Computed values

| Compound | Symmetry | Case | Method | Work function [eV] |
|---|---|---|---|---|
| monoclinic VB3 | C2/m | (001) surface plane, 5.5 Å thick film | PBEsol | 4.46 |
| Fe7Co2 | P-3m1 | (10-10) surface, 13.7 Å film | optPBE-vdW | 4.51 |